{"formula": "trigonal InGa₂Al₃As₆", "sg": "P3m1", "case": "lattice parameters set to InGa₂Al₃P₆ values", "xc": "GGA-PBEsol", "min. optical phonon freq. at Γ (imag. as negative) [cm⁻¹]": 23.08}
{"formula": "tetragonal PbTe₂", "sg": "I4/mcm", "case": "[110]–[001] shear strain: +4.5%", "xc": "DFT-LDA", "min. optical phonon freq. at Γ (imag. as negative) [cm⁻¹]": -27.79}
{"formula": "tetragonal Cs₄TeSe", "sg": "P4/mmm", "xc": "GGA-PBEsol", "min. optical phonon freq. at Γ (imag. as negative) [cm⁻¹]": 37.18, "average electronic part of the relative permittivity": 3.676, "direction-averaged n(0)": 1.917}
{"formula": "Co2AlSi2", "sg": "P-3m1", "case": "-0.75% biaxial strain in the (10-10) plane", "xc": "r²SCAN", "min. optical phonon freq. at Γ (imag. as negative) [cm⁻¹]": 221.6}